First-principles data

We ran HSE06 on r2SCAN geometries on an O atom (bonded to 2 In and 2 Zn; 3.26 Å from the defect) at an O vacancy (charge +2; the missing O was bonded to 2 Ga and 2 Zn; nearest metals Ga at 2.1 Å, Zn at 2.2 Å, Zn at 2.3 Å, Ga at 2.3 Å and In at 3.4 Å) in melt-quenched amorphous InGaZnO4 (quench rate 3 K/ps) (remark: such values missed their lab check; a learned potential made the glass; the sign means little, as η is near 1) and found that its quadrupole coupling C_Q of ¹⁷O is 2.15 MHz.
We ran r²SCAN on an O atom (bonded to 3 In at 2.13 to 2.28 Å) in amorphous oxide with a metal composition of In:Ga:Zn = 2:1:1 (defect-free, quenched sample 7) (remark: such values missed their lab check; a learned potential made the glass) and found that its quadrupole coupling C_Q of ¹⁷O is 4.71 MHz and its field-gradient asymmetry η is 0.44.
We ran HSE06 on r2SCAN geometries on an O atom (bonded to 3 In at 2.02 to 2.11 Å) in am-In2O3 (defect-free, quenched sample 1) (remark: such values missed their lab check; a learned potential made the glass) and found that its quadrupole coupling C_Q of ¹⁷O is 5.09 MHz.
When an O atom (bonded to 3 In; to 4 In without the defect; 3.44 Å from the defect) at interstitial H (charge +1; as a hydroxyl; nearest metals Ga at 2.5 Å, Zn at 2.6 Å, In at 2.7 Å, In at 2.9 Å and In at 3.1 Å) in amorphous oxide with a metal composition of In:Ga:Zn = 3:1:1 is calculated with r²SCAN (remark: such values missed their lab check; a learned potential made the glass), the quadrupole coupling C_Q of ¹⁷O is 3.21 MHz and the field-gradient asymmetry η is 0.34.
When an O atom (neighbours In at 2.10 Å (which has 5 O), In at 2.12 Å (6 O), In at 2.26 Å (6 O), In at 2.28 Å (5 O); 3.62 Å from the defect) at interstitial H (charge -1; as H on metal; nearest metals Zn at 1.7 Å, In at 2.1 Å, Ga at 2.2 Å, In at 3.2 Å and In at 3.7 Å) in amorphous oxide with a metal composition of In:Ga:Zn = 4:1:1 is calculated with r²SCAN (remark: such values missed their lab check; a learned potential made the glass; usually not the lowest form at this charge; includes a lasting rearrangement of the glass), the quadrupole coupling C_Q of ¹⁷O is 2.92 MHz and the field-gradient asymmetry η is 0.30.
When an O atom (bonded to 2 In and 1 Ga; 1.73 Å from the defect) at interstitial H (charge +1; as a hydroxyl; nearest metals Ga at 2.2 Å, Ga at 2.5 Å, Ga at 2.7 Å, In at 2.8 Å and Ga at 3.3 Å) in amorphous oxide with a metal composition of In:Ga:Zn = 2:2:1 is calculated with HSE06 on r2SCAN geometries (remark: such values missed their lab check; a learned potential made the glass), the quadrupole coupling C_Q of ¹⁷O is 3.81 MHz.
We ran LAK on r2SCAN geometries on an O atom (bonded to 2 In and 2 Zn; 3.57 Å from the defect) at an O vacancy (charge +2; the missing O was bonded to 1 In and 4 Zn; nearest metals Zn at 2.0 Å, Zn at 2.0 Å, In at 2.3 Å, Zn at 2.8 Å and Zn at 2.9 Å) in amorphous In-Zn-O with In:Zn = 1:3 (remark: such values missed their lab check; a learned potential made the glass) and found that its quadrupole coupling C_Q of ¹⁷O is -1.31 MHz.
When an O atom (bonded to 2 Ga and 1 Zn; 2.07 Å from the defect) at interstitial H (charge +1; as a hydroxyl; nearest metals Ga at 2.3 Å, Zn at 2.4 Å, Zn at 2.7 Å, Zn at 2.7 Å and Ga at 3.2 Å) in amorphous oxide with a metal composition of In:Ga:Zn = 1:3:2 is calculated with HSE06 on r2SCAN geometries (remark: such values missed their lab check; a learned potential made the glass), the quadrupole coupling C_Q of ¹⁷O is 5.48 MHz.
We ran r²SCAN on an O atom (bonded to 1 In, 1 Ga and 1 Zn; 1.67 Å from the defect) at interstitial H (charge -1; as a hydroxyl; nearest metals Ga at 2.4 Å, Zn at 2.6 Å, Zn at 2.8 Å, In at 2.9 Å and Ga at 3.0 Å) in amorphous oxide with a metal composition of In:Ga:Zn = 4:2:3 (remark: such values missed their lab check; a learned potential made the glass; metals trap two of the electrons, and in HSE06 such forms are almost never as stable as charge +1) and found that its quadrupole coupling C_Q of ¹⁷O is 4.19 MHz and its field-gradient asymmetry η is 0.49.
When an O atom (bonded to 3 In and 1 Zn; 2.61 Å from the defect) at an O vacancy (charge +2; the missing O was bonded to 2 In, 1 Ga and 1 Zn; nearest metals In at 2.3 Å, In at 2.3 Å, Zn at 2.5 Å, Ga at 2.9 Å and In at 3.3 Å) in amorphous oxide with a metal composition of In:Ga:Zn = 5:1:3 is calculated with r²SCAN (remark: such values missed their lab check; a learned potential made the glass; the structure isn't a minimum in HSE06; includes a lasting rearrangement of the glass), the quadrupole coupling C_Q of ¹⁷O is -3.16 MHz and the field-gradient asymmetry η is 0.76.
We ran r²SCAN on an O atom (bonded to 4 In; 3.84 Å from the defect) at an O vacancy (charge 0; the missing O was bonded to 2 In and 2 Zn; nearest metals In at 1.7 Å, Zn at 2.2 Å, In at 2.4 Å, Zn at 2.6 Å and Zn at 3.3 Å) in amorphous In-Zn-O with In:Zn = 2:1 (remark: such values missed their lab check; a learned potential made the glass) and found that its quadrupole coupling C_Q of ¹⁷O is -1.23 MHz and its field-gradient asymmetry η is 0.68.
When an O atom (bonded to 1 In and 2 Ga; 3.62 Å from the defect) at interstitial H (charge -1; as H on metal; nearest metals In at 1.8 Å, Ga at 2.1 Å, Ga at 3.1 Å, Ga at 3.4 Å and Ga at 3.7 Å) in amorphous In-Ga-O with In:Ga = 1:2 is calculated with r²SCAN (remark: such values missed their lab check; a learned potential made the glass; usually not the lowest form at this charge), the quadrupole coupling C_Q of ¹⁷O is 4.72 MHz and the field-gradient asymmetry η is 0.07.
When an O atom (neighbours Zn at 1.95 Å (which has 3 O), In at 2.06 Å (4 O), In at 2.12 Å (5 O); 2.58 Å from the defect) at interstitial H (charge -1; as H on metal; nearest metals Zn at 1.6 Å, In at 2.1 Å, In at 2.3 Å, Zn at 2.6 Å and Zn at 3.1 Å) in amorphous In-Zn-O with In:Zn = 1:1 is calculated with LAK on r2SCAN geometries (remark: such values missed their lab check; a learned potential made the glass; usually not the lowest form at this charge; includes a lasting rearrangement of the glass), the quadrupole coupling C_Q of ¹⁷O is 4.14 MHz and the field-gradient asymmetry η is 0.17.
When an O atom (bonded to 1 In, 1 Ga and 2 Zn; 3.62 Å from the defect) at interstitial H (charge +1; as a hydroxyl; nearest metals Zn at 2.3 Å, Zn at 2.5 Å, Ga at 2.5 Å, In at 2.9 Å and Ga at 3.0 Å) in amorphous oxide with a metal composition of In:Ga:Zn = 1:1:2 is calculated with r²SCAN (remark: such values missed their lab check; a learned potential made the glass; the sign means little, as η is near 1), the quadrupole coupling C_Q of ¹⁷O is -2.49 MHz and the field-gradient asymmetry η is 0.99.
When an O atom (bonded to 2 Ga and 1 Zn; to 3 Ga without the defect; 2.59 Å from the defect) at an O vacancy holding one H (charge -1; as H on metal; the missing O was bonded to 3 Ga; nearest metals In at 1.6 Å, Zn at 1.7 Å, In at 2.6 Å, Ga at 2.7 Å and Zn at 3.9 Å) in amorphous oxide with a metal composition of In:Ga:Zn = 1:2:1 is calculated with HSE06 on r2SCAN geometries (remark: such values missed their lab check; a learned potential made the glass; metals trap two of the electrons, and in HSE06 such forms are almost never as stable as charge +1), the quadrupole coupling C_Q of ¹⁷O is 4.89 MHz.
We ran r²SCAN on an O atom (bonded to 3 Ga; 3.05 Å from the defect) at an O vacancy (charge 0; the missing O was bonded to 2 Ga and 1 Zn; nearest metals Ga at 1.5 Å, Ga at 1.7 Å, Zn at 2.2 Å, Ga at 3.2 Å and Ga at 3.3 Å) in amorphous Ga-Zn-O with Ga:Zn = 2:1 (remark: such values missed their lab check; a learned potential made the glass) and found that its quadrupole coupling C_Q of ¹⁷O is 5.27 MHz and its field-gradient asymmetry η is 0.61.
When an O atom (bonded to 3 Ga at 1.86 to 1.95 Å) (the 2nd highest in coupling of 3 such) in amorphous Ga2O3 (defect-free, quenched sample 1) is calculated with r2SCAN with semicore states (remark: such values missed their lab check; a learned potential made the glass), the quadrupole coupling C_Q of ¹⁷O is 5.84 MHz.
We ran r²SCAN on an O atom (bonded to 1 Ga and 3 Zn; 3.56 Å from the defect) at an O vacancy holding one H (charge +1; as H on metal; the missing O was bonded to 4 Zn; nearest metals Zn at 1.9 Å, Zn at 2.1 Å, Zn at 2.4 Å, Zn at 2.8 Å and Zn at 2.9 Å) in amorphous oxide with a metal composition of In:Ga:Zn = 1:1:4 (remark: such values missed their lab check; a learned potential made the glass) and found that its quadrupole coupling C_Q of ¹⁷O is 1.91 MHz and its field-gradient asymmetry η is 0.75.
We ran LAK on r2SCAN geometries on an O atom (bonded to 3 In and 1 Ga; 2.84 Å from the defect) at an O vacancy (charge 0; the missing O was bonded to 1 In and 2 Ga; nearest metals Ga at 1.6 Å, Ga at 1.9 Å, In at 2.0 Å, Ga at 3.2 Å and In at 3.2 Å) in amorphous In-Ga oxide (In:Ga = 3:1) (remark: such values missed their lab check; a learned potential made the glass) and found that its quadrupole coupling C_Q of ¹⁷O is -1.98 MHz.
We ran HSE06 on r2SCAN geometries on an O atom (bonded to 4 In; 3.94 Å from the defect) at an O vacancy (charge 0; the missing O was bonded to 1 In and 2 Zn; nearest metals In at 1.7 Å, Zn at 1.7 Å, Zn at 2.6 Å, In at 3.5 Å and In at 3.6 Å) in amorphous In-Zn-O with In:Zn = 5:1 (remark: such values missed their lab check; a learned potential made the glass; the sign means little, as η is near 1) and found that its quadrupole coupling C_Q of ¹⁷O is -2.28 MHz.
We ran LAK on r2SCAN geometries on an O atom (bonded to 2 In and 1 Ga; 3.22 Å from the defect) at an O vacancy (charge 0; the missing O was bonded to 2 In and 1 Ga; nearest metals In at 1.6 Å, In at 1.8 Å, Ga at 2.2 Å, Ga at 3.6 Å and Ga at 3.7 Å) in amorphous In-Ga-O with In:Ga = 1:1 (remark: such values missed their lab check; a learned potential made the glass) and found that its quadrupole coupling C_Q of ¹⁷O is 4.42 MHz.
We ran HSE06 on r2SCAN geometries on an O atom (bonded to 3 Ga; 3.01 Å from the defect) at interstitial H (charge +1; as a hydroxyl; nearest metals Ga at 2.5 Å, Zn at 2.5 Å, In at 3.0 Å, Ga at 3.4 Å and In at 3.4 Å) in amorphous oxide with a metal composition of In:Ga:Zn = 1:4:1 (remark: such values missed their lab check; a learned potential made the glass; the sign means little, as η is near 1) and found that its quadrupole coupling C_Q of ¹⁷O is 2.74 MHz.
We ran LAK on r2SCAN geometries on an O atom (of a hydroxyl; neighbours Ga at 1.88 Å (which has 4 O), In at 2.14 Å (6 O); H at 0.973 Å; 0.97 Å from the defect) at interstitial H (charge +1; as a hydroxyl; nearest metals Ga at 2.4 Å, Ga at 2.6 Å, In at 2.7 Å, Ga at 2.9 Å and Ga at 3.6 Å) in amorphous In-Ga-O with In:Ga = 1:5 (remark: such values missed their lab check; a learned potential made the glass; the sign means little, as η is near 1) and found that its quadrupole coupling C_Q of ¹⁷O is -6.14 MHz and its field-gradient asymmetry η is 0.87.